First-principles data

With DFT-r2SCAN, we obtain for MnAl2H5 (I4mm, tetragonal) an effective mass of holes in the a–b plane of 1.5 m0 and a hole mass parallel to the c-axis of 0.43 m0.
With DFT-r2SCAN, we obtain for La2BiCuS5 (Pnma) a m_h* along a of 2.2 m0, a hole effective mass along the b axis of 2.5 m0 and a hole mass parallel to the c-axis of 3.5 m0.
With r²SCAN+U, we obtain for CaNi(SO4)2 (C2/m, monoclinic) a hole effective mass along the b axis of 2.6 m0, a valence-band hole effective mass at an angle of 2° to the reciprocal axis a* of 3.4 m0 and an effective hole mass along a direction tilted 2° from the c axis of 43 m0.
With DFT-r2SCAN, we obtain for TlMgGaO4 (R3m, rhombohedral) an effective mass of holes in the a–b plane of 2.5 m0 and a hole mass parallel to the c-axis of 12 m0.
With r²SCAN+rVV10, we obtain for C20H38N2O8 (P-1, triclinic) a hole mass m_h at 6 degrees from [011] of 4.5 m0, a hole mass m_h at 5 degrees from [110] of 8.5 m0 and a hole mass m_h at 22 degrees from [1−11] of 20 m0.
Calculations on Li3Mg2AuO6 (C2/m, monoclinic) with DFT-r2SCAN yield a hole mass m_h at 7 degrees from [101] of 1.4 m0, a hole mass m_h at 7 degrees from [10−1] of 2.6 m0 and a hole effective mass along the b axis of 15 m0.
Calculations on K3USn2S6 (C2/m, monoclinic) with r²SCAN+rVV10 yield a m_h* along a of 0.64 m0 and a hole effective mass along the b axis of 0.68 m0.
Calculations on AlCrF6 (P-31c, trigonal) with r²SCAN+U yield an effective mass of holes in the a–b plane of 30 m0.
Calculations on chalcopyrite BeGeAs2 with DFT-r2SCAN yield an effective mass of holes in the a–b plane of 0.31 m0 and a hole mass parallel to the c-axis of 0.34 m0.
Calculations on C10H14F6N2O4V2 (P-1, triclinic) with r²SCAN+rVV10 yield a hole mass m_h at 2 degrees from [1−10] of 35 m0.
Calculations on GdRhBr6 (C2, monoclinic) with r²SCAN+rVV10 yield a hole effective mass at 16° from the normal to the ab plane of 1.4 m0, a hole band mass in a direction inclined at 16° to [100] of 2.1 m0 and a hole effective mass along the b axis of 24 m0.
Calculations on PbSbO2At (Cmcm, orthorhombic) with DFT-r2SCAN yield a hole mass parallel to the c-axis of 0.36 m0 and a m_h* along a of 0.47 m0.
With DFT-r2SCAN, we obtain for Na3LiTi2Si4O14·2H2O (C2/c, monoclinic) a valence-band hole effective mass at an angle of 6° to the reciprocal axis a* of 15 m0 and a hole effective mass along the b axis of 18 m0.
With r²SCAN+rVV10, we obtain for Cs2(N3)Cl (P4/mbm, tetragonal) an effective mass of holes in the a–b plane of 2.0 m0.
Calculations on ZrP2Se7 (Fddd, orthorhombic) with r²SCAN+rVV10 yield a hole mass parallel to the c-axis of 0.89 m0, a hole effective mass along the b axis of 1.7 m0 and a m_h* along a of 2.5 m0.
With r²SCAN+rVV10, we obtain for Rb4InI5 (I4, tetragonal) an effective mass of holes in the a–b plane of 19 m0 and a hole mass parallel to the c-axis of 0.37 m0.
Calculations on KAlS2 (C2/c, monoclinic) with r²SCAN+rVV10 yield a hole mass m_h at 9 degrees from [10−1] of 1.0 m0, a hole mass m_h at 9 degrees from [101] of 2.1 m0 and a hole effective mass along the b axis of 9.7 m0.
With DFT-r2SCAN, we obtain for SnSbF5 (Cc) a hole effective mass along the b axis of 1.6 m0, a hole mass m_h at 9 degrees from [101] of 1.7 m0 and a hole mass m_h at 19 degrees from [10−1] of 6.7 m0.
Calculations on C11H6ClMnO4S (P-1) with r²SCAN+rVV10 yield a hole mass m_h at 15 degrees from [111] of 48 m0.
Calculations on Ca2FeAsO6 (P4mm, tetragonal) with r²SCAN+U yield an effective mass of holes in the a–b plane of 0.97 m0.
With DFT-r2SCAN, we obtain for Tl6UO12 (R-3) an effective mass of holes in the a–b plane of 2.3 m0 and a hole mass parallel to the c-axis of 2.6 m0.
With r²SCAN+rVV10, we obtain for C10H12BrNO3S (P2_1, monoclinic) a hole mass m_h at 2 degrees from [10−1] of 2.5 m0, a hole effective mass along the b axis of 4.3 m0 and a valence-band hole effective mass at an angle of 29° to the reciprocal axis a* of 43 m0.
Calculations on CeMg4N4 (C2/m) with DFT-r2SCAN yield a hole effective mass along the b axis of 1.1 m0, a valence-band hole effective mass at an angle of 4° to the reciprocal axis a* of 14 m0 and an effective hole mass along a direction tilted 4° from the c axis of 19 m0.
Calculations on rubidium metazirconate (Cmcm, orthorhombic) with DFT-r2SCAN yield a hole mass parallel to the c-axis of 1.2 m0, a hole effective mass along the b axis of 2.3 m0 and a m_h* along a of 37 m0.